DFT results

Task: estimate the vdW-DF-cx result for a sheet of AlPSiS (remark: doubtful).
Answer: ionization potential 6.32 eV

Q: What does HSE06 give for a GaAlPAs(11-20) slab (P3m1) (3.9 Å thick layer)?
A: The ionization potential is 6.20 eV.

Task: estimate the HSE06 result for a CuBO2(110) slab (I-42d) (15.2 Å thick layer).
Answer: ionization potential 5.77 eV

Q: What does PBEsol give for a dipotassium hexafluoronickelate(111) slab (Fm-3m) (14.0 Å thick layer)?
A: The ionization potential is 7.48 eV.

Q: What does vdW-DF-cx give for a scheelite lithium yttrium tetrafluoride(001) slab (8.0 Å thick layer)?
A: The ionization potential is 8.67 eV.

Q: What does MGGAC give for the (100) surface of RbO4Br (Pnma) (9.4 Å film)?
A: The ionization potential is 7.71 eV.

Task: estimate the LDA result for a Bi3AsS3(010) slab (P21/m) (10.3 Å thick layer).
Answer: ionization potential 4.92 eV

Task: estimate the HSE06 result for the (001) surface of Ba5Sb4 (Cmce) (18.0 Å film).
Answer: ionization potential 2.71 eV

Task: estimate the r²SCAN result for the (11-20) surface of LaCuS2 (P3m1) (10.1 Å film).
Answer: ionization potential 4.09 eV

Q: What does LDA give for an Ag2CrGaF8(010) slab (Cmmm) (11.4 Å thick layer)?
A: The ionization potential is 6.47 eV.

Task: estimate the HISS result for a CaAl2Se4(100) slab (I422) (11.2 Å thick layer).
Answer: ionization potential 7.12 eV

Task: estimate the HSE06+D3 result for a two-dimensional (2D) nanosheet of vanadium trifluoride oxide (Cmc21) (N = 2 layers).
Answer: ionization potential 11.40 eV

Q: What does r²SCAN give for a RaAg2SiSe4(100) slab (I222) (10.3 Å thick layer) (remark: doubtful: the cells may differ in a second way, such as a distortion that only some of them made, so their differences needn't come from the stated change)?
A: The ionization potential is 4.92 eV.

Q: What does LDA+SOC give for a two-dimensional (2D) nanosheet of 2H-cadmium diiodide (N = 4 layers)?
A: The ionization potential is 6.05 eV.

Task: estimate the HSE06 result for a v_Se^{0} center (next to 1 Ti and 2 Zr) in a sheet of ZrTi2Se6 (27 atoms per supercell).
Answer: ionization potential 4.98 eV

Q: What does r²SCAN give for a Ba2CdSb2(100) slab (Cmc21) (4.9 Å thick layer)?
A: The ionization potential is 2.79 eV.